DFT results

| formula | space group | system | theory | result |
|---|---|---|---|---|
| MnFeGa | Pnma | (210) slab | DFT (r2SCAN) | E$_{ads}$(O) from r2SCAN -0.76 eV; E$_{ads}$(N) from r2SCAN -0.91 eV; r²SCAN adsorption energy difference ΔE_N* − ΔE_O* -0.149 eV |
| Mg$_2$CrRh$_5$B$_2$ | P4/mbm | (100) slab | DFT (r2SCAN) | E$_{ads}$(O) from r2SCAN -1.37 eV; CO adsorption energy (r2SCAN) -2.30 eV; r2SCAN adsorption energy of O relative to that of CO 0.933 eV |
| Hf$_2$Ta$_2$C$_3$ | R-3m | (10-17) slab, slab: large | DFT (r2SCAN) | E$_{ads}$(O) from r2SCAN -3.08 eV |
| Pd$_5$SnTe$_2$ | I4/mmm | (001) slab | DFT (r2SCAN) | E$_{ads}$(O) from r2SCAN 2.54 eV; CO adsorption energy (r2SCAN) -0.04 eV; r2SCAN adsorption energy of O relative to that of CO 2.581 eV |
| Pt2Te3 | R-3m | (0001) surface | DFT (r2SCAN) | E$_{ads}$(O) from r2SCAN 2.44 eV; CO adsorption energy (r2SCAN) -0.03 eV; r2SCAN adsorption energy of O relative to that of CO 2.463 eV |
| Mn$_5$GeB$_2$ | I4/mcm | (001) slab | DFT (r2SCAN) | E$_{ads}$(O) from r2SCAN -1.08 eV; E$_{ads}$(N) from r2SCAN -1.55 eV; r²SCAN adsorption energy difference ΔE_N* − ΔE_O* -0.473 eV |
| BiPd$_2$Te$_3$ | P-3m1 | (0001) slab | DFT (r2SCAN) | E$_{ads}$(O) from r2SCAN 1.58 eV; CO adsorption energy (r2SCAN) -0.06 eV; r2SCAN adsorption energy of O relative to that of CO 1.644 eV |
| ZrMoN | P4/nmm | (001) slab | DFT (r2SCAN) | E$_{ads}$(O) from r2SCAN 0.38 eV; E$_{ads}$(N) from r2SCAN 1.25 eV; r²SCAN adsorption energy difference ΔE_N* − ΔE_O* 0.863 eV |
| LiCo$_3$Ga$_4$ | Pmmm | (001) slab | DFT (r2SCAN) | E$_{ads}$(O) from r2SCAN -1.574 eV |
| Pr$_2$Ni$_2$In | P4/mbm | (201) slab | DFT (r2SCAN) | E$_{ads}$(O) from r2SCAN -1.67 eV; E$_{ads}$(C) from r2SCAN 1.91 eV; r²SCAN adsorption energy difference ΔE_C* − ΔE_O* 3.58 eV |
| Hf$_5$CrSb$_2$ | I4/mcm | (100) slab | DFT (r2SCAN) | E$_{ads}$(O) from r2SCAN -3.27 eV |
| OsSe2 | Pa-3 | (100) surface | DFT (r2SCAN) | E$_{ads}$(O) from r2SCAN 1.525 eV; OOH adsorption energy (r2SCAN) 3.27 eV; r2SCAN adsorption energy of O relative to that of OOH -1.75 eV |
| half-Heusler titanium cobalt antimonide | - | (110) slab, slab: large | DFT (r2SCAN) | E$_{ads}$(O) from r2SCAN -1.81 eV |
| Mn$_3$Pd$_5$Sn$_2$ | R-3m | (11-20) slab, slab: large | DFT (r2SCAN) | E$_{ads}$(O) from r2SCAN -0.42 eV; CO adsorption energy (r2SCAN) -0.95 eV; r2SCAN adsorption energy of O relative to that of CO 0.53 eV |
| Nb$_{10}$C$_7$ | C2/m | (151) slab | DFT (r2SCAN) | E$_{ads}$(O) from r2SCAN -2.744 eV |
| FeNi8 | I4/mmm | (301) surface | DFT (r2SCAN) | E$_{ads}$(O) from r2SCAN -0.221 eV |
| C14 zirconium dialuminide | P6$_3$/mmc | - | DFT (r2SCAN) | E$_{ads}$(O) from r2SCAN -2.558 eV |
| LaCu$_2$Sb$_2$ | Cmcm | (100) slab, slab: large | DFT (r2SCAN) | E$_{ads}$(O) from r2SCAN -2.30 eV |
| platinum digermanide (PtGe$_2$) | Pnnm | (101) slab | DFT (r2SCAN) | E$_{ads}$(O) from r2SCAN 0.34 eV; CO adsorption energy (r2SCAN) -1.21 eV; r2SCAN adsorption energy of O relative to that of CO 1.555 eV |
| Rh3Bi2Se2 | C2/m | (001) surface | DFT (r2SCAN) | E$_{ads}$(O) from r2SCAN 2.052 eV; OOH adsorption energy (r2SCAN) 4.04 eV; r2SCAN adsorption energy of O relative to that of OOH -1.98 eV |
| Pd$_3$S$_2$ | R32 | (10-14) slab | DFT (r2SCAN) | E$_{ads}$(O) from r2SCAN 1.79 eV; OOH adsorption energy (r2SCAN) 4.28 eV; r2SCAN adsorption energy of O relative to that of OOH -2.49 eV |
| L10 FePt | P4/mmm | (101) surface | DFT (r2SCAN) | E$_{ads}$(O) from r2SCAN -0.213 eV |
| ThIr$_2$ | Fd-3m | (100) slab, slab: large | DFT (r2SCAN) | E$_{ads}$(O) from r2SCAN -2.16 eV; CO adsorption energy (r2SCAN) -3.34 eV; r2SCAN adsorption energy of O relative to that of CO 1.18 eV |
| Mn2ZnN | Cmcm | (001) surface | DFT (r2SCAN) | E$_{ads}$(O) from r2SCAN -1.06 eV; E$_{ads}$(N) from r2SCAN -0.98 eV; r²SCAN adsorption energy difference ΔE_N* − ΔE_O* 0.078 eV |